We ran LDA on Hf0.5Zr0.5O2 in the tetragonal P42/nmc phase with S at an anion-site fraction of 6.25% (relaxed lattice parameters and positions (zero stress), one Hf16Zr16O60S4 SQS, no configurational averaging) (remark: not checked against measurements; the tetragonal cell is distorted, and is tetragonal only on average) and found that its longest pseudocubic lattice parameter is 5.196 Å.